DFT results

| compound | space group | system | method | remark | result | measured |
|---|---|---|---|---|---|---|
| orthorhombic CuGeO3 | Pmma | - | r2SCAN+D3 | - | E_form -1.37 eV/atom | - |
| sphalerite-type CdTe | - | - | SCAN | - | Γ-point TO mode frequency 136 cm-1 | zone-centre TO phonon = 140 cm⁻¹ (cubic) |
| A-type Pr2O3 | P-3m1 | on the r2SCAN structure | HISS | 4f levels left out | calculated smallest valence-to-conduction band separation at the same k-point 6.23 eV | - |
| K2ZnC4N4 | Fd-3m | - | HSE06+D3 | - | compression modulus 19 GPa | - |